Relaxed structures from a DFT study of Si on C's site next to Si on C's site in SiC (P63mc)

They can include metastable forms and reference structures, such as a clean host or a free molecule. Learned potentials proposed many of the starting structures, and made any amorphous part.

A periodic cell (C198Si202, charge +2), relaxed in HSE06:
400
Lattice="15.3638 0 0 -7.6819 13.3055 0 0 0 20.1123" pbc="T T T"
Si 6.143 0 -0.002
Si 4.612 2.664 -0.001
Si 3.078 5.326 0
Si 6.146 5.324 0
Si 1.54 7.985 -0.001
Si 4.611 7.983 0
Si 7.681 7.983 0
Si -3.074 10.644 -0.002
Si -0.001 10.643 -0.002
C 3.077 0.001 1.877
C 6.144 0 1.882
C -1.531 2.664 1.867
C 1.549 2.667 1.868
C 4.613 2.663 1.883
C 7.678 2.663 1.878
C 10.749 2.661 1.87
C -3.077 5.33 1.867
C 0.011 5.331 1.868
C 3.078 5.326 1.885
C 6.147 5.324 1.886
C 9.215 5.324 1.88
C -1.533 7.987 1.877
C 1.54 7.986 1.884
C 4.611 7.984 1.886
C 7.682 7.984 1.886
C 10.75 7.986 1.879
C -3.074 10.644 1.883
C -0.001 10.643 1.882
C 3.072 10.64 1.878
C 6.146 10.641 1.88
C 9.218 10.64 1.878
C -7.678 13.299 1.867
C 1.53 13.302 1.87
C 4.606 13.301 1.87
Si 0.018 1.771 2.466
Si 3.079 1.775 2.502
Si 6.146 1.773 2.507
Si 9.209 1.769 2.489
Si 12.288 1.773 2.474
Si 1.542 4.439 2.5
Si 4.613 4.437 2.511
Si 7.682 4.435 2.509
Si 10.752 4.437 2.49
Si -1.53 4.453 2.466
Si -3.073 7.108 2.49
Si 0.003 7.102 2.502
Si 3.076 7.099 2.511
Si 6.146 7.097 2.513
Si 9.218 7.097 2.509
Si -4.61 9.757 2.508
Si -1.537 9.759 2.506
Si 1.535 9.758 2.507
Si 4.609 9.758 2.509
Si 7.682 9.757 2.509
Si -6.136 12.413 2.49
Si -3.072 12.417 2.506
Si -0.004 12.416 2.503
Si 3.063 12.414 2.489
Si 6.146 12.416 2.49
C 0.032 1.767 4.341
C -1.526 4.467 4.341
C 3.082 1.773 4.396
C 6.145 1.771 4.4
C 9.202 1.762 4.374
C 12.293 1.776 4.361
C 1.543 4.439 4.396
C 4.614 4.436 4.405
C 7.685 4.433 4.404
C 10.756 4.436 4.384
C -3.073 7.118 4.376
C 0.004 7.105 4.396
C 3.076 7.1 4.405
C 6.147 7.098 4.406
C 9.219 7.095 4.405
C -4.611 9.756 4.403
C -1.539 9.76 4.399
C 1.533 9.759 4.4
C 4.608 9.761 4.404
C 7.681 9.759 4.405
C -6.127 12.408 4.376
C -3.072 12.416 4.399
C -0.009 12.414 4.395
C 3.054 12.411 4.374
C 6.146 12.42 4.384
Si -1.499 2.683 4.872
Si 10.733 2.645 4.958
Si 1.55 2.662 4.998
Si 4.615 2.661 5.017
Si 7.679 2.656 5.014
Si 0.008 5.334 4.998
Si 3.08 5.327 5.019
Si 6.15 5.323 5.023
Si 9.221 5.32 5.017
Si -3.067 5.351 4.952
Si -4.61 7.985 5.016
Si -1.535 7.99 5.01
Si 1.539 7.989 5.017
Si 4.612 7.987 5.023
Si 7.682 7.984 5.023
Si -6.145 10.643 5.016
Si -3.075 10.644 5.018
Si -0.005 10.644 5.016
Si 3.067 10.645 5.014
Si 6.144 10.648 5.017
Si -7.655 13.296 4.952
Si -4.603 13.304 5.01
Si -1.54 13.302 5.016
Si 1.522 13.298 5.004
Si 4.584 13.295 4.958
C -1.467 2.701 6.714
C 10.728 2.636 6.84
C -3.06 5.357 6.835
C -7.645 13.3 6.835
C 4.574 13.296 6.84
C 3.076 -0.001 6.903
C 1.554 2.665 6.9
C 4.618 2.66 6.906
C 7.682 2.652 6.906
C 0.012 5.336 6.9
C 3.084 5.329 6.91
C 6.155 5.323 6.913
C 9.228 5.314 6.915
C -4.607 7.979 6.913
C -1.536 7.987 6.903
C 1.539 7.992 6.906
C 4.614 7.991 6.913
C 7.684 7.985 6.913
C -6.149 10.649 6.913
C -3.078 10.642 6.909
C -0.011 10.641 6.905
C 3.065 10.649 6.906
C 6.143 10.657 6.915
C -1.545 13.299 6.905
C 1.516 13.294 6.896
Si 13.836 0.913 7.203
Si 12.318 3.543 7.204
Si 1.549 0.892 7.514
Si 4.611 0.887 7.533
Si 7.665 0.878 7.534
Si 10.723 0.869 7.516
Si 6.151 3.548 7.535
Si 9.216 3.535 7.526
Si 0.027 3.564 7.486
Si 3.095 3.556 7.53
Si -1.526 6.218 7.514
Si 1.554 6.225 7.53
Si 4.623 6.217 7.538
Si 7.69 6.21 7.539
Si 10.768 6.2 7.518
Si -3.073 8.87 7.533
Si 0 8.872 7.533
Si 3.075 8.876 7.535
Si 6.15 8.878 7.539
Si 9.219 8.871 7.532
Si -4.61 11.532 7.533
Si -1.544 11.527 7.536
Si 1.52 11.522 7.534
Si 4.597 11.536 7.526
Si 7.68 11.548 7.518
C 10.579 0.786 9.435
C 1.588 0.913 9.425
C 4.608 0.891 9.43
C 7.624 0.874 9.432
Si 13.632 1.101 9.375
Si 12.379 3.273 9.376
C 9.167 3.529 9.433
C 3.134 3.57 9.427
C 6.145 3.555 9.43
C 0.18 3.653 9.409
C -1.489 6.241 9.425
C 4.636 6.225 9.432
C 7.703 6.21 9.435
C 10.787 6.172 9.432
C 1.586 6.252 9.427
C -3.072 8.866 9.432
C 0.003 8.868 9.43
C 3.078 8.867 9.43
C 6.156 8.889 9.435
C 9.219 8.871 9.431
C -4.613 11.535 9.432
C -1.553 11.522 9.433
C 1.496 11.488 9.432
C 4.566 11.497 9.433
C 7.665 11.579 9.432
Si 7.637 2.646 10.06
Si 1.653 2.682 10.06
Si 4.634 2.663 10.058
Si 3.109 5.343 10.056
Si 6.16 5.326 10.056
Si 9.222 5.302 10.064
Si 0.076 5.413 10.06
Si -4.601 7.99 10.063
Si -1.523 8.014 10.06
Si 1.55 8.005 10.058
Si 4.62 7.994 10.056
Si 7.683 7.984 10.058
Si -6.136 10.649 10.063
Si -3.08 10.641 10.059
Si -0.027 10.626 10.06
Si 3.037 10.614 10.06
Si 6.13 10.659 10.064
Si 1.414 13.235 10.068
Si -4.576 13.302 10.06
Si -1.566 13.293 10.06
Si 10.51 2.489 10.176
Si -2.993 5.483 10.166
Si 4.337 13.179 10.177
Si -7.503 13.295 10.166
Si -1.084 2.921 10.426
C 4.613 2.661 11.943
C 7.672 2.651 11.949
C 3.082 5.328 11.941
C 6.152 5.323 11.941
C 9.222 5.314 11.945
C -1.539 7.982 11.948
C 1.538 7.987 11.943
C 4.612 7.989 11.941
C 7.683 7.984 11.942
C 10.753 7.978 11.945
C -3.082 10.64 11.945
C -0.014 10.635 11.948
C 3.059 10.641 11.949
C 9.213 10.646 11.945
C 6.14 10.652 11.945
C -4.612 13.304 11.948
C -1.552 13.298 11.948
C 0.014 0.006 12.006
C 10.712 2.629 12.019
C 1.549 2.666 11.951
C -3.061 5.332 12.006
C 0.01 5.332 11.951
C 1.502 13.286 11.961
C 4.56 13.285 12.019
C -1.485 2.691 12.15
Si 9.175 1.745 12.63
Si 3.091 1.772 12.587
Si 6.137 1.766 12.583
Si 12.269 1.762 12.619
Si 1.556 4.447 12.589
Si 4.617 4.437 12.576
Si 7.678 4.429 12.579
Si 10.74 4.429 12.598
Si -3.076 7.122 12.613
Si 0.007 7.113 12.587
Si 3.078 7.103 12.576
Si 6.146 7.097 12.574
Si 9.214 7.093 12.578
Si -4.614 9.755 12.58
Si -1.545 9.757 12.584
Si 1.525 9.755 12.583
Si 4.601 9.758 12.579
Si 7.677 9.756 12.578
Si -6.125 12.403 12.613
Si -3.078 12.412 12.584
Si -0.027 12.403 12.592
Si 3.025 12.396 12.63
Si 6.132 12.41 12.598
Si 0.062 1.763 12.682
Si -1.516 4.495 12.682
C 0.023 1.768 14.531
C 3.077 1.773 14.472
C 6.142 1.77 14.47
C 9.202 1.761 14.5
C 12.292 1.775 14.492
C 1.539 4.437 14.474
C 4.611 4.435 14.464
C 7.682 4.431 14.467
C 10.756 4.433 14.479
C -1.53 4.459 14.531
C -3.076 7.104 14.487
C 0.001 7.101 14.472
C 3.073 7.099 14.464
C 6.145 7.096 14.462
C 9.217 7.094 14.465
C -4.614 9.755 14.466
C -1.543 9.755 14.47
C 1.53 9.757 14.47
C 4.605 9.76 14.467
C 7.679 9.758 14.465
C -6.14 12.413 14.487
C -3.078 12.415 14.47
C -0.013 12.411 14.477
C 3.053 12.412 14.5
C 6.144 12.421 14.479
Si 3.077 -0.001 15.101
Si -1.532 2.664 15.118
Si 1.556 2.667 15.118
Si 4.613 2.663 15.093
Si 7.671 2.659 15.103
Si 10.745 2.658 15.106
Si 0.015 5.337 15.118
Si 3.08 5.327 15.092
Si 6.146 5.323 15.089
Si 9.213 5.322 15.094
Si 12.282 5.333 15.119
Si -1.536 7.988 15.101
Si 1.539 7.986 15.093
Si 4.61 7.984 15.089
Si 7.679 7.982 15.088
Si 10.747 7.986 15.098
Si -3.078 10.642 15.094
Si -0.007 10.64 15.097
Si 3.066 10.636 15.103
Si 6.142 10.641 15.094
Si 9.216 10.637 15.098
Si -1.544 13.302 15.097
Si 1.518 13.295 15.117
Si 4.601 13.3 15.106
Si 7.687 13.293 15.119
C 3.073 0.001 16.978
C 6.141 -0.001 16.976
C -1.535 2.662 16.988
C 1.545 2.666 16.988
C 4.61 2.663 16.973
C 7.676 2.662 16.98
C 10.751 2.66 16.981
C 0.008 5.328 16.988
C 3.077 5.325 16.972
C 6.146 5.323 16.971
C 9.216 5.323 16.973
C 12.286 5.326 16.988
C -1.536 7.984 16.978
C 1.538 7.984 16.973
C 4.61 7.983 16.971
C 7.681 7.983 16.97
C 10.751 7.984 16.976
C -3.076 10.643 16.973
C -0.003 10.642 16.976
C 3.071 10.64 16.98
C 6.144 10.642 16.973
C 9.217 10.641 16.976
C 1.529 13.301 16.988
C 4.606 13.303 16.981
C 7.682 13.3 16.988
Si 1.539 0.887 17.608
Si 4.609 0.889 17.605
Si 7.675 0.887 17.608
Si 10.75 0.885 17.606
Si 13.826 0.884 17.608
Si 9.213 3.549 17.604
Si 12.287 3.549 17.608
Si 0.005 3.551 17.609
Si 3.081 3.554 17.608
Si 6.144 3.552 17.605
Si -1.535 6.212 17.608
Si 1.545 6.214 17.608
Si 4.612 6.211 17.602
Si 7.679 6.21 17.601
Si 10.748 6.212 17.607
Si -3.075 8.871 17.604
Si 0.002 8.87 17.605
Si 3.074 8.868 17.605
Si 6.145 8.868 17.601
Si 9.215 8.869 17.604
Si -4.61 11.53 17.604
Si -1.539 11.53 17.604
Si 1.533 11.526 17.608
Si 4.607 11.527 17.604
Si 7.681 11.525 17.607
C 1.538 0.888 19.491
C 4.61 0.89 19.491
C 7.678 0.888 19.492
C 10.752 0.886 19.49
C 13.827 0.885 19.49
C 12.289 3.549 19.49
C 0.004 3.551 19.49
C 3.08 3.554 19.491
C 6.144 3.552 19.491
C 9.215 3.55 19.49
C -1.535 6.211 19.491
C 1.544 6.213 19.491
C 4.612 6.211 19.491
C 7.68 6.211 19.49
C 10.75 6.212 19.49
C -3.074 8.87 19.491
C 0.002 8.87 19.491
C 3.075 8.868 19.491
C 6.146 8.869 19.49
C 9.216 8.869 19.49
C -4.61 11.531 19.491
C -1.538 11.531 19.492
C 1.535 11.528 19.492
C 4.609 11.528 19.49
C 7.681 11.526 19.49
Si 3.075 0.001 20.107
Si -1.535 2.662 20.099
Si 1.544 2.665 20.101
Si 7.678 2.663 20.108
Si 10.75 2.662 20.102
Si -3.076 5.326 20.1
Si 0.007 5.328 20.102
Si 9.214 5.324 20.109
Si -1.535 7.986 20.107
Si 10.751 7.985 20.108
Si 3.072 10.641 20.108
Si 6.145 10.641 20.109
Si 9.218 10.641 20.108
Si -7.68 13.301 20.1
Si 1.532 13.303 20.103
Si 4.607 13.302 20.102

A periodic cell (C198Si202, charge +1, net moment 1 μB), relaxed in HSE06:
400
Lattice="15.3638 0 0 -7.6819 13.3055 0 0 0 20.1123" pbc="T T T"
Si 6.144 0.001 -0.002
Si 4.611 2.664 -0.001
Si 3.077 5.325 0
Si 6.146 5.324 0
Si 1.539 7.984 -0.001
Si 4.61 7.983 0
Si 7.681 7.983 0
Si 0 10.643 -0.002
C 3.077 0.001 1.876
C 6.144 0 1.881
C -1.532 2.664 1.867
C 1.547 2.666 1.869
C 4.612 2.663 1.883
C 7.678 2.664 1.877
C 10.749 2.662 1.87
C -3.077 5.329 1.867
C 0.009 5.329 1.869
C 3.077 5.325 1.885
C 6.146 5.324 1.886
C 9.215 5.324 1.88
C -1.533 7.987 1.876
C 1.539 7.985 1.883
C 4.611 7.984 1.886
C 7.681 7.983 1.885
C 10.75 7.986 1.877
C -3.073 10.644 1.882
C -0.001 10.644 1.881
C 3.072 10.64 1.877
C 6.145 10.641 1.88
C 9.218 10.64 1.877
C -7.678 13.299 1.867
C 1.531 13.302 1.87
C 4.607 13.301 1.87
Si 0.016 1.771 2.471
Si 3.077 1.774 2.504
Si 6.145 1.774 2.508
Si 9.209 1.769 2.49
Si 12.288 1.773 2.478
Si 1.54 4.438 2.503
Si 4.611 4.436 2.513
Si 7.682 4.435 2.51
Si 10.752 4.437 2.493
Si -1.532 4.451 2.471
Si -3.073 7.107 2.491
Si 0.002 7.1 2.504
Si 3.075 7.098 2.513
Si 6.146 7.097 2.514
Si 9.218 7.097 2.51
Si -4.61 9.757 2.507
Si -1.537 9.759 2.507
Si 1.536 9.758 2.508
Si 4.609 9.757 2.51
Si 7.682 9.757 2.51
Si -6.137 12.413 2.491
Si -3.072 12.418 2.507
Si -0.004 12.417 2.505
Si 3.064 12.414 2.49
Si 6.146 12.415 2.493
C 0.028 1.766 4.346
C -1.53 4.464 4.346
C 3.08 1.773 4.397
C 6.144 1.772 4.4
C 9.201 1.762 4.373
C 12.291 1.775 4.362
C 1.54 4.437 4.398
C 4.612 4.436 4.405
C 7.684 4.434 4.404
C 10.755 4.436 4.383
C -3.073 7.119 4.373
C 0.002 7.103 4.397
C 3.074 7.099 4.405
C 6.147 7.097 4.406
C 9.219 7.096 4.404
C -4.609 9.758 4.399
C -1.538 9.76 4.398
C 1.534 9.758 4.4
C 4.608 9.76 4.404
C 7.682 9.758 4.404
C -6.127 12.407 4.373
C -3.071 12.416 4.398
C -0.008 12.414 4.395
C 3.054 12.41 4.373
C 6.146 12.418 4.383
Si -1.504 2.68 4.889
Si 10.733 2.646 4.964
Si 1.546 2.66 5.006
Si 4.613 2.66 5.02
Si 7.679 2.657 5.016
Si 0.003 5.331 5.006
Si 3.077 5.325 5.022
Si 6.148 5.323 5.025
Si 9.221 5.32 5.02
Si -3.07 5.352 4.959
Si -4.609 7.987 5.016
Si -1.536 7.99 5.013
Si 1.537 7.987 5.02
Si 4.611 7.986 5.025
Si 7.682 7.984 5.024
Si -6.142 10.643 5.016
Si -3.074 10.644 5.019
Si -0.004 10.644 5.018
Si 3.067 10.644 5.016
Si 6.145 10.648 5.02
Si -7.655 13.294 4.959
Si -4.604 13.303 5.013
Si -1.539 13.303 5.018
Si 1.524 13.299 5.007
Si 4.585 13.295 4.964
C -1.476 2.696 6.729
C 10.726 2.637 6.838
C -3.066 5.362 6.834
C -7.645 13.292 6.834
C 4.574 13.293 6.838
C 1.549 2.661 6.903
C 4.615 2.659 6.907
C 7.68 2.654 6.906
C 0.006 5.334 6.903
C 3.079 5.326 6.912
C 6.151 5.323 6.913
C 9.225 5.317 6.915
C -4.607 7.985 6.907
C -1.537 7.989 6.903
C 1.537 7.99 6.907
C 4.612 7.988 6.913
C 7.684 7.985 6.913
C -6.144 10.646 6.907
C -3.075 10.643 6.908
C -0.008 10.642 6.905
C 3.066 10.647 6.906
C 6.144 10.653 6.915
C -4.605 13.303 6.903
C -1.543 13.3 6.905
C 1.519 13.296 6.896
Si 13.834 0.909 7.229
Si 12.313 3.543 7.229
Si 1.547 0.886 7.522
Si 4.611 0.885 7.535
Si 7.669 0.88 7.535
Si 10.729 0.873 7.519
Si 6.148 3.547 7.537
Si 9.217 3.537 7.529
Si 0.019 3.56 7.504
Si 3.088 3.551 7.535
Si -1.533 6.219 7.522
Si 1.547 6.221 7.535
Si 4.617 6.214 7.54
Si 7.687 6.209 7.541
Si 10.763 6.21 7.524
Si -3.073 8.872 7.535
Si -0.001 8.873 7.535
Si 3.073 8.874 7.537
Si 6.148 8.875 7.541
Si 9.221 8.872 7.534
Si -4.608 11.531 7.535
Si -1.542 11.529 7.537
Si 1.523 11.524 7.535
Si 4.599 11.536 7.529
Si 7.687 11.539 7.524
C 10.596 0.795 9.433
C 1.597 0.896 9.429
C 4.615 0.889 9.431
C 7.633 0.878 9.432
Si 13.741 0.986 9.405
Si 12.333 3.424 9.405
C 9.162 3.535 9.433
C 0.169 3.646 9.418
C 3.124 3.562 9.43
C 6.14 3.553 9.431
C 1.573 6.247 9.43
C 4.625 6.219 9.433
C 7.691 6.21 9.434
C 10.75 6.232 9.431
C -1.498 6.258 9.429
C -3.072 8.873 9.433
C 0.004 8.875 9.431
C 3.074 8.863 9.431
C 6.15 8.879 9.434
C 9.218 8.871 9.431
C -4.607 11.531 9.433
C -1.547 11.526 9.434
C 1.503 11.494 9.432
C 4.569 11.489 9.433
C 7.699 11.516 9.431
Si 1.629 2.672 10.058
Si 4.628 2.661 10.057
Si 7.639 2.651 10.058
Si 3.096 5.336 10.055
Si 6.153 5.325 10.055
Si 9.22 5.314 10.059
Si 0.055 5.397 10.058
Si -4.613 8.005 10.061
Si -1.523 8.018 10.059
Si 1.546 8 10.057
Si 4.615 7.989 10.055
Si 7.682 7.984 10.056
Si -6.129 10.631 10.061
Si -3.075 10.643 10.059
Si -0.02 10.631 10.06
Si 3.043 10.613 10.058
Si 6.139 10.65 10.059
Si 1.43 13.245 10.066
Si -4.573 13.301 10.059
Si -1.558 13.296 10.06
Si 10.527 2.503 10.165
Si -3.041 5.519 10.153
Si -7.496 13.235 10.153
Si 4.358 13.188 10.165
Si -1.161 2.878 10.365
C 4.613 2.66 11.944
C 7.673 2.653 11.949
C 3.078 5.326 11.942
C 6.149 5.322 11.941
C 9.22 5.318 11.944
C -4.61 7.986 11.948
C 1.537 7.987 11.944
C 4.611 7.987 11.941
C 7.683 7.984 11.942
C -6.144 10.643 11.948
C -3.077 10.642 11.947
C -0.01 10.639 11.948
C 3.061 10.641 11.949
C 6.143 10.649 11.944
C -1.547 13.3 11.948
C 10.714 2.632 12.017
C 1.549 2.661 11.951
C 0.006 5.334 11.951
C -3.068 5.351 12.01
C -1.538 7.988 11.95
C -7.655 13.296 12.01
C -4.607 13.302 11.95
C 1.507 13.289 11.96
C 4.563 13.285 12.017
C -1.486 2.691 12.136
Si 9.181 1.749 12.625
Si 3.087 1.771 12.584
Si 6.139 1.768 12.581
Si 12.279 1.767 12.61
Si 1.548 4.442 12.583
Si 4.614 4.436 12.573
Si 7.679 4.431 12.576
Si 10.745 4.434 12.592
Si -3.076 7.125 12.615
Si 0.004 7.11 12.584
Si 3.075 7.1 12.573
Si 6.146 7.097 12.572
Si 9.217 7.096 12.575
Si -4.61 9.757 12.581
Si -1.541 9.759 12.583
Si 1.528 9.755 12.581
Si 4.604 9.758 12.576
Si 7.681 9.756 12.575
Si -6.122 12.402 12.615
Si -3.074 12.414 12.583
Si -0.021 12.407 12.589
Si 3.032 12.399 12.625
Si 6.139 12.411 12.592
Si 0.051 1.76 12.661
Si -1.524 4.487 12.661
C 0.022 1.766 14.521
C 3.077 1.772 14.472
C 6.143 1.771 14.47
C 9.203 1.762 14.499
C 12.292 1.775 14.489
C 1.538 4.436 14.472
C 4.61 4.435 14.463
C 7.682 4.432 14.466
C 10.756 4.435 14.477
C -1.532 4.459 14.521
C -3.075 7.11 14.491
C 0 7.102 14.472
C 3.073 7.098 14.463
C 6.145 7.096 14.462
C 9.218 7.095 14.465
C -4.611 9.757 14.47
C -1.54 9.758 14.471
C 1.532 9.757 14.47
C 4.606 9.76 14.466
C 7.681 9.758 14.465
C -6.135 12.41 14.491
C -3.075 12.416 14.471
C -0.01 12.413 14.476
C 3.054 12.411 14.499
C 6.145 12.42 14.477
Si 3.079 -0.001 15.101
Si -1.531 2.665 15.108
Si 1.552 2.665 15.111
Si 4.612 2.662 15.091
Si 7.673 2.66 15.1
Si 10.748 2.659 15.101
Si -3.079 5.334 15.112
Si 0.011 5.335 15.111
Si 3.077 5.325 15.089
Si 6.146 5.323 15.086
Si 9.215 5.322 15.091
Si -1.535 7.99 15.101
Si 1.538 7.985 15.091
Si 4.61 7.984 15.086
Si 7.68 7.983 15.086
Si 10.749 7.988 15.098
Si -3.075 10.643 15.093
Si -0.005 10.641 15.095
Si 3.067 10.637 15.1
Si 6.144 10.642 15.091
Si 9.219 10.637 15.098
Si -7.675 13.294 15.112
Si -1.542 13.303 15.095
Si 1.52 13.297 15.113
Si 4.603 13.301 15.101
C 3.075 0.001 16.979
C 6.143 0 16.976
C -1.535 2.662 16.984
C 1.544 2.665 16.985
C 4.61 2.663 16.973
C 7.677 2.663 16.979
C 10.752 2.661 16.979
C 0.007 5.327 16.985
C 3.076 5.324 16.971
C 6.145 5.323 16.97
C 9.216 5.323 16.973
C 12.287 5.326 16.986
C -1.535 7.985 16.979
C 1.538 7.984 16.973
C 4.61 7.983 16.97
C 7.681 7.983 16.97
C 10.751 7.985 16.978
C -3.074 10.644 16.975
C -0.002 10.643 16.976
C 3.071 10.64 16.979
C 6.145 10.642 16.973
C 9.217 10.641 16.978
C 1.53 13.302 16.987
C 4.607 13.303 16.979
C 7.683 13.3 16.986
Si 1.539 0.887 17.605
Si 4.61 0.89 17.604
Si 7.677 0.888 17.606
Si 10.751 0.885 17.604
Si 13.827 0.885 17.604
Si 9.214 3.55 17.602
Si 12.289 3.549 17.604
Si 0.004 3.551 17.606
Si 3.079 3.553 17.605
Si 6.144 3.552 17.603
Si -1.535 6.212 17.605
Si 1.544 6.213 17.605
Si 4.611 6.211 17.6
Si 7.68 6.21 17.6
Si 10.749 6.212 17.605
Si -3.074 8.871 17.603
Si 0.002 8.87 17.604
Si 3.075 8.867 17.603
Si 6.145 8.868 17.6
Si 9.215 8.869 17.604
Si -4.61 11.53 17.603
Si -1.538 11.531 17.603
Si 1.534 11.527 17.606
Si 4.608 11.528 17.602
Si 7.681 11.526 17.605
C 1.538 0.888 19.49
C 4.61 0.89 19.491
C 7.678 0.889 19.492
C 10.753 0.886 19.489
C 13.827 0.886 19.489
C 12.29 3.549 19.488
C 0.004 3.55 19.489
C 3.079 3.553 19.49
C 6.144 3.552 19.491
C 9.215 3.55 19.489
C -1.535 6.211 19.49
C 1.543 6.212 19.49
C 4.611 6.211 19.491
C 7.68 6.21 19.49
C 10.75 6.212 19.49
C -3.074 8.87 19.491
C 0.003 8.87 19.491
C 3.075 8.868 19.491
C 6.145 8.868 19.49
C 9.215 8.869 19.49
C -4.61 11.531 19.491
C -1.537 11.531 19.492
C 1.536 11.528 19.492
C 4.609 11.528 19.489
C 7.681 11.526 19.49
Si 3.075 0.001 20.107
Si -1.535 2.662 20.099
Si 1.543 2.665 20.102
Si 7.678 2.664 20.108
Si 10.751 2.662 20.102
Si -3.076 5.326 20.1
Si 0.006 5.327 20.102
Si 9.215 5.324 20.108
Si -1.534 7.985 20.107
Si 10.751 7.985 20.108
Si -3.073 10.644 20.11
Si 3.073 10.641 20.108
Si 6.145 10.641 20.108
Si 9.218 10.641 20.108
Si -7.681 13.302 20.1
Si 1.533 13.304 20.103
Si 4.608 13.302 20.102
